DFT results

In2Ni4YCa (space group Pmm2)
functional: r2SCAN
interband ε2 (0.5 eV): 77
interband ε2 (0.75 eV): 52
interband ε2 (1 eV): 32
interband ε2 (1.25 eV): 26
interband ε2 (1.5 eV): 20
interband ε2 (2 eV): 18

C12H10ClF3O3 (space group P-1)
functional: r²SCAN+rVV10
nearest neighbours (C–H): 1.08 Å
nearest neighbours (C–O): 1.21 Å
nearest neighbours (C–C): 1.34 Å
nearest neighbours (C–F): 1.34 Å
nearest neighbours (C–Cl): 1.72 Å

Hf2FePdBi2 (space group I-42d)
functional: r²SCAN shifted to the HSE06 gap
refractive index at long wavelengths: 4.36
electronic permittivity: 19.0
refractive index at 589 nm: 5.95
birefringence at long wavelengths: 0.006
birefringence at 589 nm: 0.258
onset of direct absorption at 1 per μm: 1.20 eV

La3RhGa3Ge2 (space group P-62m)
functional: r2SCAN
states at the Fermi level per eV per atom of its element (La 5d): 0.50
states at the Fermi level per eV per atom of its element (La 4f): 0.058
states at the Fermi level per eV per atom of its element (Rh 4d): 0.60
states at the Fermi level per eV per atom of its element (Ga 4s): 0.093
states at the Fermi level per eV per atom of its element (Ga 4p): 0.24
states at the Fermi level per eV per atom of its element (Ge 4s): 0.047

Sn2MnEr (space group Pbam)
functional: r2SCAN
remark: 4f levels left out
states at Fermi level with spin-orbit coupling: 0.54 per eV per atom

AlPdRhMg (space group F-43m)
functional: r2SCAN
volume: 14.2 Å³/atom

Rh2ZrSn (space group Pmmn)
functional: r2SCAN
electrons per atom (filled shells, Sn 5p): 2.8
band centre from the Fermi level (filled shells, Sn 5p): -4.02 eV

ZnCuSc (space group Amm2)
functional: r2SCAN
bulk modulus: 104 GPa

Pt2Pd8Ge (space group C2/m)
functional: r2SCAN
unscreened plasma energy of free electrons: 3.71 eV
least unscreened plasma energy over polarisations: 3.27 eV
lowest plasmon: 22.90 eV
plasmonic quality −ε1/ε2 at 633 nm: 0.78
sunlight absorbed by an opaque piece: 27 %
daylight through a 10 nm film: 22 %

K2PtI4Cl2 (space group C2/m)
functional: HSE06
calculated band gap: 1.27 eV

C26H18Cl6FeN10S2 (space group P-1)
functional: r²SCAN+rVV10 shifted to the HSE06 gap
calculated onset above band gap: 0.02 eV
onset of direct absorption at 10 per μm: 2.86 eV
direct absorption at 589 nm: 0.00 per μm
efficiency of an ideal solar cell 0.5 μm thick by direct absorption: 9.1 %

GaIrRuTa (space group I-4m2)
functional: r2SCAN
mean Bader charge (Ta): 1.56 e
mean Bader charge (Ru): -0.69 e
mean Bader charge (Ir): -1.33 e
mean Bader charge (Ga): 0.46 e

Bi2Ge2O7 (space group C2/m)
functional: r2SCAN
nearest neighbours (Ge–O): 1.74 Å
nearest neighbours (Bi–O): 2.29 Å

IrPdBi6 (space group R-3)
functional: r²SCAN+rVV10
resistivity times mean free path along worst axis: 21.2 ×10⁻¹⁶ Ω m²

BaInAsO (space group Pmc21)
functional: r²SCAN + spin-orbit coupling
valence spin splitting: 0.00 meV
valence spin splitting coefficient α: 0.06 eV Å
conduction spin splitting: 0.00 meV
conduction spin splitting coefficient α: 0.20 eV Å

GaRhRuMn (space group F-43m), Mössbauer signal from 99Ru nuclei
functional: r2SCAN
isomer shift against Ru metal (Ru): -0.45 mm/s
quadrupole coupling (Ru): -0.04 mm/s
field gradient Vzz (Ru): -0.55 ×10²¹ V/m²
field gradient's asymmetry (Ru): 0.00

PbMoP2O8 (space group C2/c)
functional: r²SCAN+U
field gradient Vzz (Pb): 9.07 ×10²¹ V/m²
field gradient's asymmetry (Pb): 0.83
field gradient Vzz (Mo): -6.03 ×10²¹ V/m²
field gradient's asymmetry (Mo): 0.73
quadrupole coupling size (Mo): 3.21 MHz
highest NQR line (Mo): 0.888 MHz

Ni13Er4C4 (space group Cmmm)
functional: r2SCAN
remark: metallic, and in good metals electrons carry most of the heat
bulk over shear modulus: 2.43
longitudinal sound speed: 5.40 km/s
transverse sound speed: 2.78 km/s
mean sound speed: 3.12 km/s
Debye temperature: 401 K
minimum lattice thermal conductivity: 1.1 W/(m K)

InZn2Zr3 (space group P4/mmm)
functional: r2SCAN
interband ε2 (0.5 eV): 53
interband ε2 (0.75 eV): 41
interband ε2 (1 eV): 37
interband ε2 (1.25 eV): 32
interband ε2 (1.5 eV): 23
interband ε2 (2 eV): 18

ZnAu2Cu6 (space group C2/m)
functional: r2SCAN
reflectance (450 nm): 59 %
reflectance (550 nm): 65 %
reflectance (633 nm): 74 %
reflectance (650 nm): 76 %

CaMg3Ga2 (space group Immm)
functional: r2SCAN
electrons per atom (filled shells, Ga 4s): 1.6
band centre from the Fermi level (filled shells, Ga 4s): -6.21 eV
electrons per atom (filled shells, Ga 4p): 3.6
band centre from the Fermi level (filled shells, Ga 4p): -1.87 eV

Sr2N2Br (space group C2/c)
functional: r2SCAN
electrons per atom (filled shells, N 2p): 4.0
band centre from the valence band top (filled shells, N 2p): -4.45 eV
electrons per atom (filled shells, Br 4p): 5.7
band centre from the valence band top (filled shells, Br 4p): -5.25 eV

HfAgNaF6 (space group P-31c)
functional: r²SCAN shifted to the HSE06 gap
refractive index at long wavelengths: 1.48
electronic permittivity: 2.19
refractive index at 589 nm: 1.49
birefringence at long wavelengths: 0.016
birefringence at 589 nm: 0.016
Abbe number: 74

HfSc2Cs2Se6 (space group C2/m)
functional: r²SCAN+rVV10
distance to the next valence band: 0.00 eV

InSrNaF6 (space group P-31c)
functional: HSE06
calculated least direct gap: 7.79 eV
calculated band gap with spin-orbit coupling: 7.79 eV

CaNi4Ir2 (space group I4/mmm)
functional: r2SCAN
bulk modulus: 185 GPa

PdMgEr (space group P-62m)
functional: r2SCAN
nearest neighbours (Mg–Pd): 2.70 Å
nearest neighbours (Er–Pd): 3.00 Å

CaLa2Ag (space group Immm)
functional: r2SCAN
mean Bader charge (Ca): 1.28 e
mean Bader charge (La): 0.13 e
mean Bader charge (Ag): -1.54 e

GdRh3Si2 (space group P6/mmm)
functional: r2SCAN
nearest neighbours (Rh–Si): 2.42 Å
nearest neighbours (Gd–Si): 3.19 Å

PtPdTe3 (space group R-3m)
functional: r²SCAN+rVV10
volume: 23.8 Å³/atom

Cu2Ra2O3 (space group C2/m)
functional: r²SCAN + spin-orbit coupling
valence spin splitting: 0.00 meV
valence spin splitting coefficient α: 0.00 eV Å
conduction spin splitting: 0.00 meV
conduction spin splitting coefficient α: 0.00 eV Å

Ga4Co (space group Im-3m)
functional: r2SCAN
magnetisation: 0.15 T
spin polarisation at Fermi level: -13 %